| crystal | case | functional | remark | result |
|---|---|---|---|---|
| outward migration of hydrogen at Pt(111) | areal density 2.1 H atoms/nm², from the strongest binding site no more than 2.15 Å below the surface to the strongest one on it | rev-vdW-DF2 | - | overall barrier (without zero-point energy) 0.08 eV; zero-point correction to the barrier -0.06 eV; rate prefactor (300 °C) 1.6e+13 s⁻¹ |
| originally adsorbate-free amorphous HfO$_{2}$ following an uptake of 2.5 HCl per nm² | lateral cell area of 1.20 nm² | r²SCAN+rVV10 | a rebuilt layer, which a real surface needn't reach; from a provisional projection; one patch of a glass that a learned potential made | mean ICOHP of the intact back bonds to O before the modification (surface Hf bonded to 1 Cl of the added atoms) -5.28 eV; mean ICOHP of the intact back bonds to O after the modification (surface Hf bonded to 1 Cl of the added atoms) -4.67 eV |